Calculated properties

InAlN2 in R3m, +0.8% uniaxial strain along [0001] | DFT (PBE) | average electron effective mass: 0.10 m0
HgGe2Br6 in P-3m1 | vdW-DF | average electron effective mass: 0.65 m0
Sn3TiS8 in R-3m, rhombohedral | DFT-LDA | average electron effective mass: 0.62 m0
TlBr in Cmcm, orthorhombic | DFT (PBE) (remark: doubtful) | average electron effective mass: 0.27 m0 [expt.: TlBr (cubic, Pm-3m): electron mass 0.5 m_e (polaron)]
InGaN2 in P3m1, +1% uniaxial strain along [0001], other dimensions held | revPBE (remark: doubtful: the gap is so narrow that the bands may be inverted) | average electron effective mass: 0.05 m0
CdTeMoO6 in P-42_1m, tetragonal, -1.2% biaxial strain in the (001) plane | rev-vdW-DF2 | average electron effective mass: 1.47 m0
Al6PAs3Sb2 in P3m1 | optB88-vdW | average electron effective mass: 0.14 m0
rutile TiO2 in P4_2/mnm, tetragonal, +2.4% biaxial strain in the (110) plane | PW91 (remark: doubtful) | average electron effective mass: 0.88 m0 [expt.: unstrained TiO2 (anatase, I41/amd): electron mass 1 m_e (single crystal)]
Si2GeO6 in C222, +2% uniaxial strain along [100] | PBEsol+D3 | average electron effective mass: 1.67 m0
h-BN in P63/mmc | DFT (PBE) | average electron effective mass: 0.53 m0
ZnCdSe2 in P6_3mc, hexagonal, +3% biaxial strain in the (0001) plane, other dimensions held | vdW-DF-C09 | average electron effective mass: 0.07 m0
MgSrS2 in R-3m, rhombohedral | DFT (PBEsol) | average electron effective mass: 0.42 m0
TiSiO4 in P-6m2, hexagonal, +3% uniaxial strain along [1-100] | DFT (PBE) (remark: doubtful) | average electron effective mass: 8.11 m0
TiHf3S8 in P2/m, monoclinic | DFT-LDA (remark: doubtful: the gap is so narrow that the bands may be inverted) | average electron effective mass: 0.51 m0
TiZrHf2O8 in Pmm2, orthorhombic, at 1.5 GPa | DFT (PBEsol) (remark: doubtful) | average electron effective mass: 3.10 m0
Hf2SrBaO6 in P4/mmm, tetragonal | revTPSS | average electron effective mass: 0.47 m0